First-principles data

crystal; case; theory; remark; result
silicon diffusion along the coincidence-site-lattice interface between rhodium (111) and titanium-terminated TiN(111); lattices matched 16:13 by surface cells, in-plane rotation 13.9°, TiN lattice strained to fit by -0.4% and -0.4%; RPBE; "the same calculation in r2SCAN missed its lab check; an idealized interface"; "Em(Si_Rh–V_Rh) along [-101] 1.15 eV; Em(Si_Rh–V_Rh) along [1-21] 1.15 eV"
Si diffusion in the Rh bulk; -; r2SCAN; this method missed its lab check; migration barrier of the Si_Rh–V_Rh complex 1.15 eV